Computed values

At the r2SCAN meta-GGA level, Fe14CoZn [Cmmm] shows an absolute value of eQV_zz/h at the zinc nucleus of 3.29 MHz and a highest-frequency Zn NQR line of 0.964 MHz.